First-principles data

1. gas-phase conversion of Ga(C2H5)2(NH2) to Ga(C2H5)(NH2)2 via protonolysis by NH3 with release of C2H6: ωB97M-V//ωB97X-D3(BJ) Eckart transmission coefficient for the highest-energy transition state at 100 °C 8.7, Eckart transmission coefficient for the highest-energy transition state at 200 °C 3.2, Eckart transmission coefficient for the highest-energy transition state at 300 °C 2.1, Eckart transmission coefficient for the highest-energy transition state at 400 °C 1.7
2. gas-phase ligand-exchange reaction PtCl2(CO)2 + SiF4 → PtClF(CO)2 + SiClF3: ωB97M-V//ωB97X-D3(BJ) Eckart transmission coefficient for the highest-energy transition state at 100 °C 1, Eckart transmission coefficient for the highest-energy transition state at 200 °C 1, Eckart transmission coefficient for the highest-energy transition state at 300 °C 1, Eckart transmission coefficient for the highest-energy transition state at 400 °C 1